DFT results

- SrNiSnGe2 (space group #107): PBEsol single-crystal elastic constant C33 121.2 GPa, single-crystal elastic constant C44 37.55 GPa, Drude plasma energy ħω_p averaged over directions 5.079 eV, ħω_p,ab 5.471 eV, ħω_p,c 4.187 eV, direction-averaged ρλ 14.48 10⁻¹⁶ Ω m²
- CsCdP (space group #187): PBEsol single-crystal elastic constant C33 43.46 GPa, single-crystal elastic constant C44 12.25 GPa, νH 0.249, aggregate compressional wave velocity VP 3.430 km s⁻¹, shear sound speed (polycrystalline) 1.982 km s⁻¹, Debye temperature from elastic wave velocities 207.4 K